Simulation summary

YPt2Zn (I4/mmm) / DFT-LDA / computed E_gap 0.0 eV
anti-CdI2-type dititanium oxide, [11-20], [1-100] shear strain component = +4.5% / BEEF-vdW / density of states within about 0.2 eV of the Fermi energy 0.358 states/eV per atom / ⟨v_F⟩ 3.662 10⁵ m/s / E(ε) − E(0) 8.961 meV per atom / shear stress 5.161 GPa
Cu8Ga (I4/mmm) / HSE06 hybrid DFT / density of states within about 0.2 eV of the Fermi energy 0.232 states/eV per atom
RbK3Se2 (P-4m2) / DFT (PBEsol) / hole effective mass (harmonic mean over directions) 2.571 m_e / arithmetic mean of the Voigt and Reuss shear moduli 8.05 GPa / E_Hill 20.83 GPa / second-order elastic constant C11 27.41 GPa / second-order elastic constant C12 12.79 GPa
LuCuOS (Cmme) / r²SCAN+D3(BJ) / computed smallest direct gap 1.300 eV
B7N5P2 (I-4m2) / CAM-B3LYP (remark: doubtful: the k-mesh, or the interpolation on it, may be too coarse) / computed smallest direct gap 7.394 eV
lutetium titanate (Lu2Ti2O7) (C2/m), uniaxial strain ∥ [001]: +3% / DFT (PBEsol) / min. optical phonon freq. at Γ (imag. as negative) 97.54 cm⁻¹
dimanganese nitride (Mn2N) (P63/mmc) / OFR2 / density of states within about 0.2 eV of the Fermi energy 0.866 states/eV per atom
CaOsRuO6 (P312) / MACE-MPA-0 (machine-learned potential) / arithmetic mean of the Voigt and Reuss shear moduli 30.27 GPa / E_Hill 79.49 GPa / second-order elastic constant C11 162.0 GPa / second-order elastic constant C12 77.82 GPa / second-order elastic constant C13 45.98 GPa / second-order elastic constant C33 64.46 GPa
AgCu (P4/mmm) / HISS+SOC / density of states within about 0.2 eV of the Fermi energy 0.210 states/eV per atom / ⟨v_F⟩ 13.09 10⁵ m/s / arithmetic mean of the Voigt and Reuss shear moduli 36.86 GPa / E_Hill 98.79 GPa / second-order elastic constant C11 182.3 GPa / second-order elastic constant C12 50.85 GPa
AuAsTe4 (C2/m), uniaxial strain ∥ [100]: +0.75% / r2SCAN meta-GGA / density of states within about 0.2 eV of the Fermi energy 0.496 states/eV per atom / E(ε) − E(0) 0.175 meV per atom / tension-positive uniaxial stress 0.299 GPa
Mo2W7 (P-3m1) / EAM (force field) / min. optical phonon freq. at Γ (imag. as negative) 107.3 cm⁻¹
AgMn2InTe4 (I-42m), -1.5% biaxial strain parallel to (001) / DFT (PBEsol) / computed smallest direct gap 1.128 eV
Ce2Fe3CoP4 (C222) / r2SCAN meta-GGA (remark: doubtful: the cell and its end members may not have kept one structure) / CeFe2P2–CeCo2P2 mixing energy (I4/mmm endmembers as reference) 8.872 meV per atom
Mg4AuCu3 (P4/mmm) / r2SCAN meta-GGA / ΔH_f -0.2 eV per atom
TiTaNb2N4 (P4mm) / PET-OMat-S (machine-learned potential) / K_0 289 GPa